First-principles data

[LAK] α-PbO2-type SnO₂, +2.4% strain along [001], no Poisson relaxation: median energy of optical transitions = 9.765 eV
[TASK] Rb₃CoH₆ (Fm3̄m), (111) in-plane biaxial strain of -1.2%: median energy of optical transitions = 9.340 eV
[r²SCAN] Ge₂ZrSnO₆ (P4/mmm): median energy of optical transitions = 4.820 eV
[r²SCAN] BaSc₂Te₄O₁₂ (P1̄), -3.6% strain along [100], no Poisson relaxation: median energy of optical transitions = 7.831 eV, energy relative to the unstrained structure = 8.645 meV/atom, uniaxial tensile stress (negative in compression) = -4.267 GPa
[r²SCAN] normal spinel MgAl₂O₄: median energy of optical transitions = 13.90 eV
[r²SCAN] Al₄CO₄ (Cmc2₁): median energy of optical transitions = 9.777 eV
[G0W0+BSE] B8 BaO: median energy of optical transitions = 7.027 eV
[rMS-RPBEl] BaAs₃ (P2₁/c): median energy of optical transitions = 3.386 eV
[HSE06] CaNbVO₆ (P1̄), 67% unlike-species pairs, P1̄ ordering: median energy of optical transitions = 8.166 eV
[r2SCAN+D3(BJ)] CuC₂N₃ (Cmcm), sheared by +1.2% between the [001] and [100] axes: median energy of optical transitions = 5.551 eV, energy relative to the unstrained structure = -0.048 meV/atom, shear stress = 0.008 GPa
[WC] CaGeSe₂ (Fd3̄m): median energy of optical transitions = 3.747 eV, orientationally averaged effective hole mass (harmonic average) = 1.001 m_0
[mTASK] SbOBr (P4/nmm): median energy of optical transitions = 6.520 eV
[PBEsol] Ca₂CdZnSe₄ (Pmm2): median energy of optical transitions = 4.983 eV, total energy with respect to the I4̄2m-ordered phase = 5.613 meV/atom
[r²SCAN] TlAlPo₂ (I4/mcm), (001) in-plane biaxial strain of +3%: median energy of optical transitions = 3.297 eV, energy relative to the unstrained structure = 7.392 meV/atom, mean in-plane stress σ_∥ (positive = tensile) = 1.138 GPa
[r²SCAN] Pb3O4 (Pbam): median energy of optical transitions = 5.777 eV
[PBEsol] CdSc₂SnO₆ (R3), uniaxially strained by -0.5% along [0001]: median energy of optical transitions = 7.460 eV, energy relative to the unstrained structure = 0.198 meV/atom, uniaxial tensile stress (negative in compression) = -0.813 GPa